Crystal & Case & Method & Remark & Reaction energy of the conversion [eV] \\
\hline
bare alpha-Al2O3(0001) & reaction Al* + NbF5(g) → [1 Nb in Al's place, with 2 F adsorbed]* + AlF3(g) at a top Al atom (originally bonded to 3 O), 1.37 nm^2 surface supercell & HSE06-D3(BJ)//r2SCAN+rVV10 & not checked against measurements & -1.95 \\
clean (10-10)-oriented slab of wurtzite ZnO & reaction Zn* + MoF6(g) → [1 Mo in Zn's place, with 4 F adsorbed]* + ZnF2(g) at a top Zn atom (originally bonded to 3 O), 1.34 nm^2 surface supercell & r2SCAN+rVV10 & not checked against measurements & -1.48 \\
pristine MgO(100) surface & reaction Mg* + BCl3(g) → [1 B in Mg's place, with 1 Cl adsorbed]* + MgCl2(g) at a top Mg atom (originally bonded to 5 O), 1.41 nm^2 surface supercell & r2SCAN+rVV10 & not checked against measurements & 0.81 \\
pristine monoclinic ZrO2(-111) & reaction Zr* + 2 BBr3(g) → [2 B in Zr's place, with 2 Br adsorbed]* + ZrBr4(g) at a top Zr atom (originally bonded to 6 O), 1.33 nm^2 surface supercell & ωB97M-V//r2SCAN+rVV10 & not checked against measurements & -5.83 \\
clean bixbyite In2O3(111) & reaction In* + SiF4(g) → [1 Si in In's place, with 1 F adsorbed]* + InF3(g) at a top In atom (originally bonded to 5 O), 1.78 nm^2 surface supercell & r2SCAN+rVV10 & not checked against measurements & 2.81 \\
bare amorphous HfO2 & reaction Hf* + 2 BF3(g) → [2 B in Hf's place, with 2 F adsorbed]* + HfF4(g) at a top Hf atom (originally bonded to 5 O), 1.19 nm² cell & r2SCAN+rVV10 & not checked against measurements; one patch of a glass that a learned potential made & -2.46 \\
bare anatase TiO2(101) & reaction Ti* + HfCl4(g) → [1 Hf in Ti's place]* + TiCl4(g) at a top Ti atom (originally bonded to 5 O), 1.55 nm^2 surface supercell & ωB97M-V//r2SCAN+rVV10 & not checked against measurements & 0.16 \\